Calculated properties

## TmHg (space group Pm-3m), (110) surface, 10.4 Å film
SevenNet-0 (machine-learned potential) results
surface energy σ: 0.7 J/m²

## (11-20) CuPt-ordered In2PAs surface, 4.2 Å thick film
WC results
remark: doubtful: it includes the strain energy of another functional's geometry
surface energy σ: 0.5 J/m²